Calculated properties

I4₁/a NbO₂(100)/Imma MgB₇(011) interface; r²SCAN+rVV10; work of separation W_sep: 2.30 J/m²; d_min (film–substrate): 1.41 Å; interfacial dipole: -0.694 eV
film of TiN(001) on Sr-terminated SrHfO₃(101) (orthorhombic perovskite type); r²SCAN+rVV10 (remark: this method failed a lab check: a work of adhesion's change between two substrates); work of separation W_sep: 1.03 J/m²; effective work of adhesion min(W_sep, 2γ_metal): 1.03 J/m²; Young–Dupré contact angle: 115 °